Simulation summary

PBE+D3(BJ) run on In3 S1 Se2 (#8), (001) in-plane biaxial strain of +1.5% finished: a-axis length = 20.99 angstrom, unit cell dimension b = 4.047 angstrom, lattice constant c = 8.464 angstrom, crystallographic density Dx = 5.136 g/cm³, average nearest-neighbor distance = 2.613 angstrom, d_min(In–first shell) = 2.555 angstrom